According to rev-vdW-DF2, Si2H6* → SiH3SiH2* + H* on Ru(10-15) precovered with 5.9 Si/nm² (1.35 nm² cell) (remark: this method missed its lab check on clean surfaces' barriers) has a TS energy vs. gas-phase reactant of -3.36 eV.
According to optB88-vdW//rev-vdW-DF2, the elementary step CH3OH* ⟶ CH3O* + H* on an Ir(211) surface precovered with hexafluoroacetylacetonate at 1.6 nm⁻² (1.82 nm² cell, hfac: hexafluoroacetylacetonate) (remark: the same calculation in rev-vdW-DF2 missed its lab check on clean surfaces' barriers; any barrier to entering the layer is left out) has a TS energy vs. gas-phase reactant of -0.63 eV.
According to RPBE//rev-vdW-DF2, C–O bond scission in CO* to give C* and O* on Mo(110) at a precoverage of 10.7 F/nm² (1.12 nm² cell) (remark: the layer has a lower arrangement that the search missed; any barrier to entering the layer is left out) has a TS energy vs. gas-phase reactant of 0.52 eV.
According to r²SCAN+rVV10//rev-vdW-DF2, RhH(CO)4* → Rh(CO)4* + H* on Rh(111) precovered with 7.9 O/nm² (1.01 nm² cell) (remark: the same calculation in rev-vdW-DF2 missed its lab check on clean surfaces' barriers; the layer rearranges into a higher form than its reference, and a lower one may exist; the search may have missed a lower arrangement of the layer; the saddle is mainly another motion than the bond's breaking; the slab's lower magnetic state isn't used) has a TS energy vs. gas-phase reactant of -2.22 eV.
According to RPBE//rev-vdW-DF2, cleavage of WCl6* into WCl5* + Cl* on a tetragonal WSi2(112) slab terminated by Si and pre-covered by 3.2 N(CH3)2 per nm² (1.24 nm² cell) (remark: any barrier to entering the layer is left out; the top lies below the separated reactants or products) has a TS energy vs. gas-phase reactant of -0.20 eV.